First-principles data

CuMnGaTe4 in P4122
functional: r2SCAN+rVV10
volume magnetization μ_0M: 0.20 T
spin polarization ratio at the Fermi level: 41 %

Co4Ni15Ga intermetallic in P4/mmm, no. 123
functional: DFT (r2SCAN)
volume magnetization μ_0M: 0.98 T
spin polarization ratio at the Fermi level: -69 %

RbMgVBr6 in C2
functional: r2SCAN+U+rVV10
volume magnetization μ_0M: 0.079 T

Ca2LaNi6Pt3 intermetallic in R-3m, no. 166
functional: DFT (r2SCAN)
volume magnetization μ_0M: 0.15 T
spin polarization ratio at the Fermi level: -41 %

Y8RuCu2 intermetallic in C2/m, no. 12
functional: DFT (r2SCAN)
volume magnetization μ_0M: 0.019 T
spin polarization ratio at the Fermi level: 7 %

Cu1 K1 O9 P3 in P1, no. 1
functional: r2SCAN+U
volume magnetization μ_0M: 0.056 T

Ba2 Gd1 O6 Sb1 in R-3, no. 148
functional: DFT (r2SCAN)
volume magnetization μ_0M: 0.53 T

Hf4Fe3Ni intermetallic in Pmmm, no. 47
functional: DFT (r2SCAN)
volume magnetization μ_0M: 0.17 T
spin polarization ratio at the Fermi level: 40 %